| compound | space group | case | method | V/N [Å^3/atom] |
|---|---|---|---|---|
| Ti4AlC2Sn | P-6m2 | - | PBEsol | 14.1 |
| Sn$_{2}$GeSiO$_{8}$ | I$\bar{4}$, tetragonal | - | PBE | 10.4 |
| FeSbO4 | F222 | +1.6% biaxial strain in the (100) plane | CHGNet 0.3.0 (machine-learned potential) | 13.3 |
| HgCdS$_{2}$ | Cm, monoclinic | -0.5% uniaxial strain along [100] | r²SCAN | 25.8 |